1. HgZn4Te5(100) slab (Imm2), film 6.5 angstroms in thickness: HSE06 hybrid DFT mean nearest-neighbor separation 2.631 angstrom, vertical distance between the film's topmost and bottommost nuclei 4.981 angstrom, separation of the closest pair of atoms 2.595 angstrom
2. CsRbAgSb (P21/m), neutral Ag vacancy, supercell size: 32 atoms, reference: pure elements: PBEsol+D3 (remark: doubtful: it includes the strain energy of another functional's geometry) ΔE_f 0.83 eV